When tetrakis(dimethylamido)hafnium adsorbed on a full inhibitor layer of benzoic acid (bound by PhCOOH + OH* → C7H5O2* + H2O; 5.0 per nm²), less one molecule per cell, on non-crystalline HfO$_2$ with 6.7 surface OH groups per square nanometer (1.19 nm² cell) is calculated with r2SCAN+rVV10 (remark: not checked against measurements; one patch of a glass that a learned potential made), the molecular ΔE$_{ads}$ (negative for binding) is -0.76 eV. When the reaction SiH3(NSi2H6) → SiH3* + NSi2H6* at a full inhibitor layer of aniline (bound by aniline → C6H6N* + ½ H2; 4.5 per nm²), less one molecule per cell, on bare TiN(100) (1.78 nm² cell) is calculated with optB88-vdW//r2SCAN+rVV10 (remark: not checked against measurements; the top may be a constrained point on the way into the layer), the energy of the transition state with respect to the separated reactants is -0.57 eV and the ΔE$_{TS}$, inhibited minus uninhibited surface, each at its best site is 1.03 eV. When RuO4 adsorbed on α-cristobalite SiO2(101) with 4.9 Cl per nm² (1.63 nm² cell) is calculated with rev-vdW-DF2//r2SCAN+rVV10 (remark: not checked against measurements), the molecular ΔE$_{ads}$ (negative for binding) is -0.28 eV. We ran transition-state theory on rev-vdW-DF2//r2SCAN+rVV10 on the reaction Mo(cht)(CO)3 → Mo(cht)(CO)3* (between the inhibitors; Mo(cht)(CO)3 = tricarbonyl(cycloheptatriene)molybdenum) at a full inhibitor layer of 3-hexyne (bound by hexyne → C6H9* + ½ H2; 3.4 per nm²), less one molecule per cell, on bare tungsten(110) (1.48 nm² cell, gas at 10 Pa) (remark: not checked against measurements; from a constrained structure, not a true saddle; the top may be a constrained point on the way into the layer; with estimated vibrations) and found that its log10 of the backward rate constant (s⁻¹) at 250 °C is -14.5 and its log10 of the reactive sticking coefficient at 250 °C is -6.2. We ran transition-state theory on rev-vdW-DF2//r2SCAN+rVV10 on bis(ethylcyclopentadienyl)ruthenium adsorbed on a full inhibitor layer of (dimethylamino)dimethyl(3,3,3-trifluoropropyl)silane (bound by SiMe2(C2H4CF3)(NMe2) → SiC7H15NF3* + ½ H2; 1.9 per nm²), less one molecule per cell, on bare ruthenium(0001) (1.57 nm² cell, gas at 10 Pa) (remark: not checked against measurements; with estimated vibrations) and found that its lg θ$_{eq}$ for molecular adsorption at 250 °C, with no reactions considered is 0.0. We ran transition-state theory on r2SCAN+rVV10 on the reaction HfCp(OMe)3 → Hf(OMe)3* + C5H5* (HfCp(OMe)3 = (cyclopentadienyl)trimethoxohafnium) at a full inhibitor layer of aniline (bound by aniline → C6H6N* + ½ H2; 5.4 per nm²), less one molecule per cell, on bare copper(111) (1.48 nm² cell, gas at 10 Pa) (remark: not checked against measurements; from a constrained structure, not a true saddle; the top may be a constrained point on the way into the layer; with estimated vibrations) and found that its Arrhenius activation energy of the surface reaction starting from the adsorbed state at 250 °C is 1.75 eV, its log10 of the first-order pre-exponential factor for reaction of the adsorbed species in s⁻¹ at 250 °C is 10.9, its log10(k/s⁻¹) from the adsorbed state at 250 °C is -6.0, its log10 of the backward rate constant (s⁻¹) at 250 °C is 4.0 and its log10 of the gross forward rate per site in s⁻¹ at 250 °C, not corrected for the reverse reaction is -15.3.